We ran DFT (r2SCAN) on Mn2Co4AlGe in P4/mmm and found that its magnetic moment is 1.1 μB/atom.

We ran DFT (r2SCAN) on Hf4N3 in C2/m and found that its shortest distance from N to its first shell of neighbours is 2.205 Å and its longest distance from N to its first shell of neighbours is 2.271 Å.

We ran PET-OMAD-S (machine-learned potential) on Ti3Sb4 in I4/mmm and found that its formation energy is -0.4 eV/atom.

When Mo3Se4Te2 in P3m1 (at 1 GPa) is calculated with HSE06+D3, the calculated smallest direct gap is 1.176 eV.

We ran DFT (LDA) on Hg2ZnS3 in P-3m1 and found that its formation energy is -0.3 eV/atom.

When NiFePd2Co6 in Amm2 is calculated with DFT (r2SCAN), the volume is 12 Å³/atom.

When BaIrBi2 in Cmcm is calculated with DFT-PBEsol, the density of states within about 0.2 eV of the Fermi level is 0.493 states/eV per atom.

When PbSn8 in I4/mmm is calculated with SevenNet-l3i5 (machine-learned potential), the lowest optical phonon at the zone centre (negative if imaginary) is 19.10 cm⁻¹.

When GaRuCr in P3m1 is calculated with DFT (r2SCAN), the bulk modulus is 179 GPa.

When WMoCo in P3m1 is calculated with MACE-MPA-0 (machine-learned potential), the formation energy is 0.3 eV/atom.

We ran DFT (r2SCAN) on ZnPb4SSe4 in I4/m and found that its formation energy is -0.6 eV/atom.

We ran mBEEF on InCr in Fd-3m and found that its magnetic moment is 0.0 μB/atom.

We ran DFT-PBEsol on Au2Ag2Sn3 in Amm2 and found that its density is 10.74 g/cm³, its mean distance to the nearest neighbour is 2.821 Å, its lattice constant a is 4.127 Å, its lattice constant b is 4.185 Å, its lattice constant c is 17.30 Å and its mean distance from the Au site to its 10 nearest neighbours is 2.917 Å.

We ran hybrid DFT (HSE06) on Ag2BaGe3 in P6/mmm and found that its volume is 22 Å³/atom.

When SnAl2SrBa2O9 in P-3m1 (+2.25% biaxial strain in the (0001) plane) is calculated with DFT (r2SCAN), the strain normal to the (0001) plane is -1.375 %.

When HgCd5S4Se2 in P3m1 is calculated with hybrid DFT (HSE06), the volume is 27 Å³/atom.

We ran hybrid DFT (HSE06) on CuAsSe in Pbcn and found that its calculated band gap is 0.6 eV.

We ran DFT-PBEsol on Cu2CaSrAs2 in P-3m1 (+1.5% uniaxial strain along [0001], other dimensions held) and found that its density of states within about 0.2 eV of the Fermi level is 0.135 states/eV per atom, its energy relative to the unstrained cell is 0.828 meV/atom and its uniaxial stress, positive in tension is 1.252 GPa.

We ran MACE-MPA-0 (machine-learned potential) on Zn2AuTi in P4/mmm and found that its shear modulus (Hill average) is 46.01 GPa, its Young's modulus (Hill average) is 122.2 GPa, its elastic constant C11 is 152.8 GPa, its elastic constant C12 is 102.0 GPa, its elastic constant C13 is 100.0 GPa and its elastic constant C33 is 154.0 GPa.

We ran DFT (r2SCAN) on Ga3Al2N3As2 in Cm (on the lattice of Ga3Al2N3P2) and found that its mean distance to the nearest neighbour is 2.012 Å and its mean distance from the As site to its 4 nearest neighbours is 2.335 Å.

When Mn3HgSe3Te in P3m1 (no spin) is calculated with r2SCAN+rVV10, the volume is 22 Å³/atom.

When Cu3Ag2Co2 in I4mm is calculated with DFT (r2SCAN), the formation energy is 0.2 eV/atom.

When Al4B3As7 in Imm2 is calculated with DFT (r2SCAN), the hole mass (harmonic mean over directions) is 0.227 m_e, the shear modulus (Hill average) is 64.72 GPa, the Young's modulus (Hill average) is 158.0 GPa, the Poisson's ratio (Hill average) is 0.221 and the Vickers hardness (empirical estimate) is 9.772 GPa.

We ran hybrid DFT (HSE06) on AlMo2TiC2 in P63/mmc and found that its bulk modulus is 245 GPa.

We ran SevenNet-l3i5 (machine-learned potential) on Ni3Pd3Co4 in P3m1 (+1% uniaxial strain along [11-20]) and found that its volume is 13 Å³/atom.

We ran AK13 on aluminum antimonate in Cmcm and found that its calculated smallest direct gap is 2.527 eV.

We ran DFT (LDA) on GaAlSc3N5 in Imm2 and found that its electron effective mass is 0.33 m_e.

When PdCo2Si2 in P3m1 (on the lattice of Co2NiSi2) is calculated with BEEF-vdW, the density of states within about 0.2 eV of the Fermi level is 0.670 states/eV per atom, the spin polarisation near the Fermi level is -39.09 % and the largest spin moment on one atom is 1.700 μB.

We ran DFT (r2SCAN) on Sc4AgHg2In in R-3m (on the lattice of Sc4AgZn2In) and found that its calculated band gap is 0.0 eV.

When BaCaNH in P63mc is calculated with hybrid DFT (HSE06), the volume is 19 Å³/atom.

We ran PET-OMat-S (machine-learned potential) on PdPtCo2 in Pmmm and found that its volume is 13 Å³/atom.

When USbBi in P4/nmm is calculated with DFT-PBEsol, the lattice constant a is 4.344 Å, the lattice constant c is 8.645 Å, the density is 11.58 g/cm³, the mean distance to the nearest neighbour is 3.066 Å, the shortest distance from Bi to its first shell of neighbours is 3.072 Å and the longest distance from Bi to its first shell of neighbours is 3.745 Å.